Calculated properties

lanthanum scandium tantalum oxide La2ScTaO7 (Imma) by r2SCAN shifted to the HSE06 gap -> absorption threshold for vertical transitions at α = 1 μm⁻¹ 5.25 eV, computed absorption onset relative to the band gap 0.18 eV, absorption threshold for vertical transitions at α = 10 μm⁻¹ 5.88 eV, α_direct at λ = 589 nm 0.00 per μm, ideal solar cell efficiency for a 0.5 μm thick absorber with direct absorption only 0.0 %
potassium silver plutonium chloride KAg2PuCl6 (R-3) by r2SCAN+rVV10 shifted to the HSE06 gap -> absorption threshold for vertical transitions at α = 1 μm⁻¹ 4.93 eV, computed absorption onset relative to the band gap 1.41 eV, absorption threshold for vertical transitions at α = 10 μm⁻¹ 4.98 eV, α_direct at λ = 589 nm 0.00 per μm, ideal solar cell efficiency for a 0.5 μm thick absorber with direct absorption only 0.3 %
PdC6N2H18Cl2 (C2/m) by r2SCAN+rVV10 shifted to the HSE06 gap -> absorption threshold for vertical transitions at α = 1 μm⁻¹ 4.30 eV, computed absorption onset relative to the band gap 0.34 eV, absorption threshold for vertical transitions at α = 10 μm⁻¹ 5.61 eV, α_direct at λ = 589 nm 0.00 per μm, ideal solar cell efficiency for a 0.5 μm thick absorber with direct absorption only 0.0 %
C7H11N3O2S (P-1) by r2SCAN+rVV10 shifted to the HSE06 gap -> absorption threshold for vertical transitions at α = 1 μm⁻¹ 4.33 eV, computed absorption onset relative to the band gap 0.02 eV, absorption threshold for vertical transitions at α = 10 μm⁻¹ 4.58 eV, α_direct at λ = 589 nm 0.00 per μm, ideal solar cell efficiency for a 0.5 μm thick absorber with direct absorption only 0.0 %
KCr(SeO4)2 (C2/m) by r2SCAN shifted to the HSE06 gap -> absorption threshold for vertical transitions at α = 1 μm⁻¹ 4.91 eV, computed absorption onset relative to the band gap 0.32 eV, absorption threshold for vertical transitions at α = 10 μm⁻¹ 6.26 eV, α_direct at λ = 589 nm 0.00 per μm, ideal solar cell efficiency for a 0.5 μm thick absorber with direct absorption only 0.0 %
C18H12O6Si (P-1) by r2SCAN+rVV10 shifted to the HSE06 gap -> absorption threshold for vertical transitions at α = 1 μm⁻¹ 4.01 eV, computed absorption onset relative to the band gap 0.02 eV, absorption threshold for vertical transitions at α = 10 μm⁻¹ 4.17 eV, α_direct at λ = 589 nm 0.00 per μm, ideal solar cell efficiency for a 0.5 μm thick absorber with direct absorption only 0.0 %
strontium actinium gallium sulfide SrAcGaS4 (P21/m) by r2SCAN+rVV10 shifted to the HSE06 gap -> absorption threshold for vertical transitions at α = 1 μm⁻¹ 3.75 eV, computed absorption onset relative to the band gap 1.06 eV, absorption threshold for vertical transitions at α = 10 μm⁻¹ 4.48 eV, α_direct at λ = 589 nm 0.00 per μm, ideal solar cell efficiency for a 0.5 μm thick absorber with direct absorption only 0.6 %
RbCaScF6 (Imma) by r2SCAN shifted to the HSE06 gap -> absorption threshold for vertical transitions at α = 1 μm⁻¹ 8.34 eV, computed absorption onset relative to the band gap 0.24 eV, absorption threshold for vertical transitions at α = 10 μm⁻¹ 8.96 eV, α_direct at λ = 589 nm 0.00 per μm, ideal solar cell efficiency for a 0.5 μm thick absorber with direct absorption only 0.0 %
C16H12N2S4 (P-1) by r2SCAN+rVV10 shifted to the HSE06 gap -> absorption threshold for vertical transitions at α = 1 μm⁻¹ 3.57 eV, computed absorption onset relative to the band gap 0.07 eV, absorption threshold for vertical transitions at α = 10 μm⁻¹ 3.71 eV, α_direct at λ = 589 nm 0.00 per μm, ideal solar cell efficiency for a 0.5 μm thick absorber with direct absorption only 1.0 %
Be(NH3)2Cl2 (P21/c) by r2SCAN+rVV10 shifted to the HSE06 gap -> absorption threshold for vertical transitions at α = 1 μm⁻¹ 6.91 eV, computed absorption onset relative to the band gap 0.04 eV, absorption threshold for vertical transitions at α = 10 μm⁻¹ 7.67 eV, α_direct at λ = 589 nm 0.00 per μm, ideal solar cell efficiency for a 0.5 μm thick absorber with direct absorption only 0.0 %
lanthanum zinc titanium oxide La2ZnTiO6 (R-3) by r2SCAN shifted to the HSE06 gap -> absorption threshold for vertical transitions at α = 1 μm⁻¹ 4.86 eV, computed absorption onset relative to the band gap 0.01 eV, absorption threshold for vertical transitions at α = 10 μm⁻¹ 4.97 eV, α_direct at λ = 589 nm 0.00 per μm, ideal solar cell efficiency for a 0.5 μm thick absorber with direct absorption only 0.0 %
RbSmGeS4 (P21/m) by r2SCAN+rVV10 shifted to the HSE06 gap (remark: 4f levels left out) -> absorption threshold for vertical transitions at α = 1 μm⁻¹ 3.66 eV, computed absorption onset relative to the band gap 0.54 eV, absorption threshold for vertical transitions at α = 10 μm⁻¹ 4.22 eV, α_direct at λ = 589 nm 0.00 per μm, ideal solar cell efficiency for a 0.5 μm thick absorber with direct absorption only 0.8 %
Gd2(CN2)NBr (Cmmm) by r2SCAN shifted to the HSE06 gap -> absorption threshold for vertical transitions at α = 1 μm⁻¹ 3.51 eV, computed absorption onset relative to the band gap 0.75 eV, absorption threshold for vertical transitions at α = 10 μm⁻¹ 4.24 eV, α_direct at λ = 589 nm 0.00 per μm, ideal solar cell efficiency for a 0.5 μm thick absorber with direct absorption only 1.5 %
SrCaPb2Br8 (P2/m) by r2SCAN+rVV10 shifted to the HSE06 gap -> absorption threshold for vertical transitions at α = 1 μm⁻¹ 4.37 eV, computed absorption onset relative to the band gap 0.39 eV, absorption threshold for vertical transitions at α = 10 μm⁻¹ 4.76 eV, α_direct at λ = 589 nm 0.00 per μm, ideal solar cell efficiency for a 0.5 μm thick absorber with direct absorption only 0.0 %
C7H7N5 (P21/c) by r2SCAN+rVV10 shifted to the HSE06 gap -> absorption threshold for vertical transitions at α = 1 μm⁻¹ 3.54 eV, computed absorption onset relative to the band gap 0.05 eV, absorption threshold for vertical transitions at α = 10 μm⁻¹ 3.70 eV, α_direct at λ = 589 nm 0.00 per μm, ideal solar cell efficiency for a 0.5 μm thick absorber with direct absorption only 1.1 %
C14H15BrN2O4 (P21) by r2SCAN+rVV10 shifted to the HSE06 gap -> absorption threshold for vertical transitions at α = 1 μm⁻¹ 5.13 eV, computed absorption onset relative to the band gap 0.13 eV, absorption threshold for vertical transitions at α = 10 μm⁻¹ 5.17 eV, α_direct at λ = 589 nm 0.00 per μm, ideal solar cell efficiency for a 0.5 μm thick absorber with direct absorption only 0.0 %